When Ag2Rh5Mn in I4/mmm (at the lattice parameters of MnRh5Cu2) is calculated with DFT-PBEsol, the net magnetization is 0.21 Bohr magnetons per atom.
When ZnMg4SeTe4 in I-4m2 is calculated with DFT-PBEsol, the θD from elastic constants is 197.1 K.